Simulation summary

crystal & symmetry & system & method & remark & result \\
\hline
α-cristobalite SiO2(101) with 4.9 NH2 per 100 Å² & - & etch step (*O)2SiF2 + HF(g) → (*O)SiF3 + *OH (HF breaking the Si-O back bond; once the site has reacted with 1 HF), A_cell = 1.63 nm² & r2SCAN+rVV10 & the surface is metastable, as it has a lower form & final-state length of the newly formed Si–F bond 1.63 Å; final-state length of the newly formed O–H bond 0.97 Å \\
TiN(100) surface without adsorbates & - & reaction ZnEt* → Zn* + Et* (further dissociation; following ZnEt2 → ZnEt* + Et*; the grafted Zn is bonded to one N of the surface), in-plane supercell area 1.16 nm² & RPBE//r2SCAN+rVV10 & not checked against measurements; its electronic state is in doubt; the initial surface has a lower form & reaction energy (negative = exothermic) -0.01 eV \\
H-terminated Ge(001)-(2×1) & - & reaction GeH4(g) + H* → GeH3* + H2(g) (exchange with a surface group; the molecule's Ge atom gives one of its own H atoms to the leaving group, and takes the surface's) at a surface Sn atom next to Ge, in-plane supercell area 2.56 nm² & HSE06-D3(BJ)//r2SCAN+rVV10 & not checked against measurements & adsorption energy prior to reaction, negative for binding -0.32 eV; energy of reaction from isolated reactants to isolated products, at the best site identified -0.62 eV \\
silicon-rich hydrogenated amorphous silicon nitride (SiN:H) with 13% H (modelled as Si52N56H16) & - & reaction Si-Si + H2 → Si-H + H-Si of one molecule with one Si-Si bond, at one 2.37 Å bond picked for a low product, with the attacked Si bonded to 3 N and 1 Si, and the leaving Si to 3 N and 1 Si at angles of 98°, 98° and 117° to the bond & transition-state theory on r2SCAN+rVV10 & not checked against measurements; the glass is a bond-switching model; the highest of 2 saddles; no tunnelling or back reaction & log10 of the attempt frequency in s⁻¹ at 900 °C, including the zero-point energy factor 10.4 \\
interstitial H near the interface of HfO2/SiO2 on Si(001) & - & 0.5 Å into the amorphous SiO2 from interface 4, the lower (001) face of Si against SiO2, bonded to 1 O at charge +1, bonded to 1 Si at charge -1 & TASK & one site in one model; its depth differs with its charge; the same calculation in HSE06 missed its lab check & +1/-1 trap level above the silicon valence band edge 0.13 eV \\
single hydrogen adatom on a bare RuAl(110) surface & - & - & RPBE & the same calculation in r2SCAN+rVV10 missed its lab check on barriers & minimum activation energy for surface diffusion by hopping 0.348 eV; Ed (hopping, second easiest direction) 0.681 eV \\
polar o-Hf0.5Zr0.5O2 co-doped with cation-site La (6.25%) and anion-site H (3.12%) & - & at zero stress, single quasirandom Hf15Zr15La2O62H2 supercell without domain walls, tensor axes: 1 long axis, 3 along P (P = 0 in fluorite) & DFT-LDA & not checked against measurements & d33 -3.5 pm/V; d31 -1.1 pm/V; d32 -2.2 pm/V; d15 -1.8 pm/V; d24 7.3 pm/V; d33,f of a substrate-clamped film along the c axis -4.68 pm/V \\
product complex of the gas-phase ligand exchange Ni(dmap)2 + SiH(CH3)3 → NiH(dmap) + Si(CH3)3(OCH(CH2N(CH3)2)(CH3)) & - & singlet; dmap: 1-dimethylamino-2-propoxide & PW6B95-D3(BJ)//ωB97X-D3(BJ) & not checked against measurements & enthalpy relative to the separated reactants at 298 K -36.8 kJ mol⁻¹ \\
hydroxylated (001) face of monoclinic-phase HfO2 bearing 7.6 bridging OH groups per square nanometer & - & F atom (in C4HF6; bonded to C; F-C 1.30 Å; one of 2 alike) of reacted hexafluorobutadiene (turned into C4HF6 (with H from the slab, on Hf and O)), 0.95 nm⁻² coverage & HSE06 ΔSCF on r2SCAN+rVV10 geometries & its lab check passed, but had no case like this; other products may be lower & BE(F 1s) relative to E_vac of the surface prior to adsorption (single-line experimental calibration) 694.21 eV \\
3C-SiC & F-43m & B on C's site next to B on Si's site, 3C polytype, charge -1, spin 1/2, about C3v symmetry, nucleus: C with 4 Si at 1.88 to 1.90 Å, 6.09 Å from the atom with the most spin, mean of 3 alike & r2SCAN on HSE06 geometries & in a test radical the isotropic part was over 25% off the all-electron value & isotropic ¹³C hyperfine coupling constant 7.17 MHz; axial component b of the carbon-13 hyperfine tensor (A∥ = a + 2b) 1.31 MHz \\
monoclinic (P21/c) Hf0.5Zr0.5O2 with La on 3.12% of cation sites and H on 1.56% of anion sites & - & 0 GPa, Zr16Hf15LaO63H quasirandom supercell, single configuration & GGA-PBEsol & not checked against measurements & shortest axis of the pseudocubic unit cell 5.131 Å; intermediate axis length of the pseudocubic unit cell 5.205 Å; longest pseudocubic lattice constant 5.293 Å \\
Si0.5Ge0.5(100)-(2×1), with one H on each dimer atom & - & etch step (*Ge)2(*SiH)Ge• + Br2(g) → (*Ge)2(*SiH)GeBr + Br(g) (the dangling bond taking Br from Br2), 1.22 nm² cell & HSE06-D3(BJ)//r2SCAN+rVV10 & not checked against measurements; one random arrangement of the alloy; other bonds change too; without the halogen atom's spin-orbit coupling & ΔE (separated reactants → separated products) -1.17 eV \\